Calculated properties

DFT-PBEsol run on Li₂GaAlSe₂S₂ (C2) (remark: without LO-TO splitting) finished: ω_max(Γ) = 438 cm⁻¹
PET-OMat-S (machine-learned potential) run on VWCN (P3m1) finished: E_form = -0.60 eV atom⁻¹
DFT-PBEsol run on Hf2PdSi2 (Immm), at 3 GPa finished: minimum optical phonon frequency ω_min at the Γ point (imaginary modes negative) = 119.4 cm⁻¹
r2SCAN+rVV10 run on PtPbBiO₆ (P312), biaxially strained by +1.2% in the (0001) plane finished: average DOS within approximately ±0.2 eV of the Fermi level = 0.312 states/eV per atom